Computed values

Calculations on KTaSe2 in P63/mmc, #194 with optB88-vdW yield a c13 of 32.75 GPa, a c33 of 128.0 GPa, a c44 of 40.13 GPa, a Poisson's ratio ν_H in the Hill approximation of 0.235, a longitudinal acoustic velocity (polycrystalline average) of 4.152 km/s and a shear sound speed (polycrystalline) of 2.444 km/s.
Calculations on GeSi8C in R3m with PBEsol yield a density of electronic states g(E) within roughly 0.2 eV on either side of the Fermi level of 0.091 states/eV per atom.
Calculations on BaSn2O3 in C2/c, #15 (at 0.5 GPa) with HSE06 yield a calculated smallest direct gap of 2.276 eV.
With WC, we obtain for C15 ZrCo2 in Fd-3m, #227 a density of electronic states g(E) within roughly 0.2 eV on either side of the Fermi level of 1.256 states/eV per atom.